* W4Ge3Si5 (Cm), neutral H interstitial, 36-atom cell, from the pure elements: PBE (remark: doubtful: it includes the strain energy of another functional's geometry) formation enthalpy 1.40 eV
* WHfO4 (No. 7), chlorine atom occupying an oxygen lattice site (ClO) (site 4 of 4), 1 in 16: r2SCAN+D3(BJ) electronic DOS in a window of about ±0.4 eV centered on the Fermi energy 0.310 states/eV per atom
* Ga2Th (No. 191), silicon atom occupying a gallium lattice site (SiGa), under -0.75% of biaxial strain in the (0001) plane, 1 in 16: r2SCAN (remark: doubtful) electronic DOS in a window of about ±0.4 eV centered on the Fermi energy 0.468 states/eV per atom
* Ga2InAl7P10 (No. 6): r2SCAN+D3(BJ)-ATM (remark: doubtful: it includes the strain energy of another functional's geometry) ΔH_mix relative to In4GaP5 (R3m) and Al4GaP5 (R3m) 4.733 meV atom⁻¹